Simulation summary

Calculations on the neutral point defect Co_{Mg} in MgCoNi2C (P4/mmm) (30-atom cell) with PBEsol yield an average nearest-neighbor outward relaxation at the defect site of -0.107 angstrom and a max. displacement of host atoms of 0.182 angstrom.